Computed values

Task: estimate the r²SCAN+rVV10 result for tetragonal (P42/nmc) HfO2 with N on 3.12% of the anion sites and compensating vacancies on 1.56% of the O sites (clamped to the polar phase's (111) plane at -2% biaxial strain, in its own lowest orientation, Hf32O61N2 cell) (remark: the tetragonal cell is distorted, and is tetragonal only on average).
Answer: average AIM (Bader) charge of Hf 2.72 e, average AIM (Bader) charge of O -1.37 e and average AIM (Bader) charge of N -1.80 e

Task: estimate the r²SCAN+rVV10 result for polar orthorhombic (Pca21) HfO2 (clamped to the polar phase's (001) plane at +1% biaxial strain, in its own lowest orientation).
Answer: average AIM (Bader) charge of Hf 2.73 e and average AIM (Bader) charge of O -1.37 e